Computed values

Mg6S4TeSe (P1) by DFT-HSE06 → heat of formation -1.4 eV atom⁻¹
Ti4AgAl5 (P4/mmm), (110) surface, 6.0 Å film by vdW-DF3-opt1 (remark: doubtful: it includes the strain energy of another functional's geometry) → E_surf 1.8 J m-2
barium metastannate (R-3), neutral V_Ba, 40 atoms per supercell by DFT-HSE06 → computed maximum gap around the Fermi energy 3.236 eV, computed E_LUMO − E_HOMO 0.127 eV, M_tot per cell 2 μB, maximum local spin moment 0.390 μB [measured: undoped BaSnO3 (perovskite, Pm-3m): band gap = 3.2 eV]
Ti2Ni (Fd-3m), Sn_Ni, 1 of 8 replaced by DFT-r2SCAN → a-axis length 11.38 Å, doped-site bond distance d_avg, averaged over the 12 nearest neighbours 2.811 Å, relative change in volume per atom 3.677 %
MgWRh2 (P4/mmm), (110) surface, d_slab = 10.1 Å by DFT (LDA) → E_surf 2.4 J m-2
vanadium(II) selenide (Pnma) by PBEsol+DMFT → largest persistent d-electron local moment in the paramagnet 0.322 μB, highest instantaneous on-site magnetic moment of the d electrons 1.898 μB, m*/m_band 1.425
V6RuCo (Pm-3), Cu_Co, 1 of 4 replaced by MS-PBEl → average DOS within approximately ±0.4 eV of the Fermi level 0.880 states/eV per atom
BaPdNiZn (R3m) by DFT-PBEsol → average DOS within approximately ±0.2 eV of the Fermi level 0.534 states/eV per atom, average vF 5.210 10⁵ m/s, G_VRH 25.35 GPa, Young's modulus E in the Hill approximation 66.46 GPa, elastic constant C11 130.6 GPa, elastic constant C12 47.93 GPa
indium(II) telluride (I4/mcm), Sr_In (4-fold site), 1 of 16 replaced by DFT-PBEsol → a-axis length 8.190 Å, lattice parameter c 7.259 Å, doped-site bond distance d_avg, averaged over the 4 nearest neighbours 3.147 Å, relative change in volume per atom -0.281 %
RbNa2Bi (Fm-3m), (110) surface, d_slab = 11.3 Å by DFT-HSE06 → average nearest-neighbor distance ⟨dNN⟩ 3.305 Å, film thickness measured between the outermost atomic centers 11.19 Å, minimum atomic pair distance r_min 3.155 Å
CuAsSe2 (Pna2_1), (100) surface, d_slab = 7.6 Å by EV93 → electron affinity (EA) 4.1 eV
SnP2O6F2 (P-3), sheet, 2-layer slab by DFT (LDA) → valence band maximum below the vacuum level 8.9 eV
B5N4P (Imm2), neutral V_B (next to 2 N and 2 P), 70-atom supercell, elemental reference states by vdW-DF2 (remark: doubtful: it includes the strain energy of another functional's geometry) → formation energy -0.8 eV
TaWN (P4/nmm), (100) surface, d_slab = 9.2 Å by DFT-HSE06 → computed VBM–CBM gap 0.0 eV
LaNi2Zn5, (010) film, thickness t ≈ 7 Å (ordered-cell indices), Cd substitution at the outermost Zn sites by optB88-vdW (remark: doubtful) → average DOS within approximately ±0.2 eV of the Fermi level 0.589 states/eV per atom
NbNiSi (Pnma) by SG4 → computed VBM–CBM gap 0.0 eV
Zr2Si (I4/mcm) by SCAN → average DOS within approximately ±0.4 eV of the Fermi level 0.545 states/eV per atom
PtNi4Cu4 (I4/mmm) by DFT (LDA) → average DOS within approximately ±0.2 eV of the Fermi level 1.115 states/eV per atom
MgBe2S3 (Cc) by LAK (remark: doubtful: it includes the strain energy of another functional's geometry) → heat of formation -1.3 eV atom⁻¹
CrMnSe4, sheet by DFT-r2SCAN → electron work function 5.9 eV
Ge7S2SeTe4 (Cm), neutral S_Ge (site 7 of 7), 42-atom supercell, elemental reference states by BEEF-vdW (remark: doubtful: it includes the strain energy of another functional's geometry) → formation energy 1.0 eV
Ca5Mg4Al (P4/mmm) by DFT-r2SCAN → a-axis length 3.901 Å, lattice parameter c 19.74 Å, mass per unit volume 1.795 g/cc, average nearest-neighbor distance ⟨dNN⟩ 3.375 Å, minimum atomic pair distance r_min 3.268 Å
NiAg2CuO4 (P2/m), neutral V_Ni, 32 atoms per supercell by DFT-PBEsol (remark: doubtful: this method may have relaxed the cell to another structure than the given one) → average DOS within approximately ±0.4 eV of the Fermi level 0.532 states/eV per atom, spin polarisation near the Fermi level -5.31 %, M_tot per cell 3.515 μB, maximum local spin moment 0.420 μB
ZrCuAl (P-62m), (10-10) surface, d_slab = 11.3 Å by DFT-HSE06 → computed VBM–CBM gap 0.0 eV